Crystal	Space group	System	Theory	Remark	Result
TbCoC	P42/mmc	-	r²SCAN	4f moments left out	net magnetic moment 0.00 μB/atom
ScRhAl5	P4/mmm	interstitial P atom	r²SCAN	with the framework broken	binding energy of one added P atom -0.99 eV